{"formula": "gas-phase reaction MoCl3(NMe2)2 → MoCl3(NMe2) + NMe2", "xc": "a collision-limit estimate on r²SCAN-D4//PBE0-D3(BJ)", "remark": "not checked against measurements", "log₁₀ of the upper-bound high-pressure-limit rate coefficient in s⁻¹ at 200 °C": -1.7, "log₁₀ of the upper-bound high-pressure-limit rate coefficient in s⁻¹ at 300 °C": 1.9}
{"formula": "gas-phase reaction LaCp2I → LaCp2 + I", "xc": "a collision-limit estimate on r²SCAN-D4//PBE0-D3(BJ)", "remark": "not checked against measurements", "log₁₀ of the upper-bound high-pressure-limit rate coefficient in s⁻¹ at 200 °C": -25.7, "log₁₀ of the upper-bound high-pressure-limit rate coefficient in s⁻¹ at 300 °C": -18.2, "log₁₀ of the upper-bound high-pressure-limit rate coefficient in s⁻¹ at 400 °C": -13.0}
{"formula": "gas-phase reaction HfMe(OMe)3 → Hf(OMe)3 + Me", "xc": "a collision-limit estimate on ωB97M(2)//PBE0-D3(BJ)", "remark": "not checked against measurements", "log₁₀ of the upper-bound high-pressure-limit rate coefficient in s⁻¹ at 200 °C": -16.9, "log₁₀ of the upper-bound high-pressure-limit rate coefficient in s⁻¹ at 300 °C": -10.7, "log₁₀ of the upper-bound high-pressure-limit rate coefficient in s⁻¹ at 400 °C": -6.3}
{"formula": "gas-phase reaction Cr(iPr-amd)3 → Cr(iPr-amd)2 + iPr-amd", "case": "iPr-amd: N,N'-diisopropylacetamidinato", "xc": "a collision-limit estimate on ωB97M(2)//PBE0-D3(BJ)", "remark": "not checked against measurements", "log₁₀ of the upper-bound high-pressure-limit rate coefficient in s⁻¹ at 400 °C": -1.6}
{"formula": "gas-phase reaction Pt(PF3)3 → Pt(PF3)2 + PF3", "xc": "a collision-limit estimate on ωB97M(2)//PBE0-D3(BJ)", "remark": "not checked against measurements", "log₁₀ of the upper-bound high-pressure-limit rate coefficient in s⁻¹ at 200 °C": 4.4, "log₁₀ of the upper-bound high-pressure-limit rate coefficient in s⁻¹ at 300 °C": 6.9, "log₁₀ of the upper-bound high-pressure-limit rate coefficient in s⁻¹ at 400 °C": 8.7}
{"formula": "gas-phase reaction Cr(CO)5(NCMe) → Cr(CO)4(NCMe) + CO", "case": "NCMe: acetonitrile", "xc": "a collision-limit estimate on PBE0-D3(BJ)", "remark": "not checked against measurements", "log₁₀ of the upper-bound high-pressure-limit rate coefficient in s⁻¹ at 200 °C": 0.6, "log₁₀ of the upper-bound high-pressure-limit rate coefficient in s⁻¹ at 300 °C": 3.7, "log₁₀ of the upper-bound high-pressure-limit rate coefficient in s⁻¹ at 400 °C": 5.9}
{"formula": "the gas-phase reaction VCl3(NMe2) → VCl3 + NMe2", "xc": "a collision-limit estimate on r²SCAN-D4//PBE0-D3(BJ)", "remark": "not checked against measurements", "log₁₀ of the upper-bound high-pressure-limit rate coefficient in s⁻¹ at 400 °C": -2.5}
{"formula": "gas-phase reaction [Li(OtBu)]2 → 2 Li(OtBu)", "xc": "a collision-limit estimate on PBE0-D3(BJ)", "remark": "not checked against measurements", "log₁₀ of the upper-bound high-pressure-limit rate coefficient in s⁻¹ at 200 °C": -9.2, "log₁₀ of the upper-bound high-pressure-limit rate coefficient in s⁻¹ at 300 °C": -4.4, "log₁₀ of the upper-bound high-pressure-limit rate coefficient in s⁻¹ at 400 °C": -1.0}
{"formula": "gas-phase reaction Hf(iBu)(OMe)3 → Hf(OMe)3 + iBu", "xc": "a collision-limit estimate on CCSD(T)//PBE0-D3(BJ)", "remark": "not checked against measurements", "log₁₀ of the upper-bound high-pressure-limit rate coefficient in s⁻¹ at 200 °C": -13.0, "log₁₀ of the upper-bound high-pressure-limit rate coefficient in s⁻¹ at 300 °C": -7.1, "log₁₀ of the upper-bound high-pressure-limit rate coefficient in s⁻¹ at 400 °C": -2.9}
{"formula": "the gas-phase reaction Hf(NMe2)(OMe)3 → Hf(OMe)3 + NMe2", "xc": "a collision-limit estimate on r²SCAN-D4//PBE0-D3(BJ)", "remark": "not checked against measurements", "log₁₀ of the upper-bound high-pressure-limit rate coefficient in s⁻¹ at 200 °C": -18.9, "log₁₀ of the upper-bound high-pressure-limit rate coefficient in s⁻¹ at 300 °C": -12.2, "log₁₀ of the upper-bound high-pressure-limit rate coefficient in s⁻¹ at 400 °C": -7.5}
{"formula": "gas-phase reaction [Ba(OMe)2]2 → 2 Ba(OMe)2", "xc": "a collision-limit estimate on CCSD(T)//PBE0-D3(BJ)", "remark": "not checked against measurements", "log₁₀ of the upper-bound high-pressure-limit rate coefficient in s⁻¹ at 200 °C": -3.9, "log₁₀ of the upper-bound high-pressure-limit rate coefficient in s⁻¹ at 300 °C": 0.2, "log₁₀ of the upper-bound high-pressure-limit rate coefficient in s⁻¹ at 400 °C": 3.0}